C6Hf5Nb (C2/m, no. 12), (010) face, thickness t = 9.8 Å / PW91 (remark: doubtful: it includes the strain energy of another functional's geometry) / surface energy: 3.57 J/m²
AlAs3BGa (P3m1, no. 156), (11-20) face, thickness t = 3.8 Å / PET-OMat-S (machine-learned potential) / surface energy: 0.39 J/m²
AgCo2Cu4 (C2/m, no. 12) / vdW-DF-C09 (remark: doubtful: it includes the strain energy of another functional's geometry) / formation energy: 0.22 eV per atom
Ag9AuInSn (P4mm, no. 99), neutral silver vacancy (VAg) (next to 8 Ag and 4 Au), 24-atom supercell, referenced to the pure elements / AM05 (remark: doubtful: it includes the strain energy of another functional's geometry) / formation energy: 1.26 eV
Mo3ReS5Se3 (Pm, no. 6) / r²SCAN / density of states within about 0.4 eV of the Fermi level: 0.248 states/eV per atom
ordered In0.5Al0.5P0.5As0.5 (P3m1, no. 156), neutral antisite indium on the phosphorus sublattice (InP) (next to 4 In), supercell of 36 atoms / r²SCAN (remark: doubtful: the moment doesn't fit the electron count, so bands are partly filled on this k-mesh) / calculated widest gap near the Fermi level: 0.285 eV / calculated gap between filled and empty levels: 0.000 eV
C5TaZr4 (I4/mmm, no. 139) / PBEsol / volume: 12.3 Å³ per atom
thortveitite-type scandium pyrogermanate / PBE / density: 4.083 g/cm³ / mean distance to the nearest neighbour: 1.825 Å / lattice constant a: 6.608 Å / lattice constant b: 8.804 Å / lattice constant c: 4.978 Å / β of the conventional cell: 102.8 °